DFT results

Q: What does DFT-HSE06 give for Mo on a lattice site in Si (charge -1, spin 1/2, about D2d symmetry, nucleus: Si with 4 Si at 2.36 Å, 6.67 Å from the atom with the most spin, mean of 8 alike) (remark: the isotropic part lacks core polarization)?
A: The A<sub>iso</sub>(²⁹Si) is 1.54 MHz and the ²⁹Si anisotropic HFCC A<sub>aniso</sub> (A∥ = A<sub>iso</sub> + 2A_aniso) is 0.04 MHz.

Q: What does DD-PBE0 on HSE06 geometries give for a B-for-Si substitution paired with a vacancy on the C sublattice in 4H-SiC (P6<sub>3</sub>mc, hexagonal) (4H polytype, charge 0, spin 1/2, on the hexagonal site of C and the quasi-cubic site of Si, about Cs symmetry, nucleus: Si with 4 C at 1.88 Å, 3.04 Å from the atom with the most spin, mean of 2 alike) (remark: the isotropic part lacks core polarization)?
A: The A<sub>iso</sub>(²⁹Si) is -25.5 MHz and the ²⁹Si anisotropic HFCC A<sub>aniso</sub> (A∥ = A<sub>iso</sub> + 2A_aniso) is -2.13 MHz.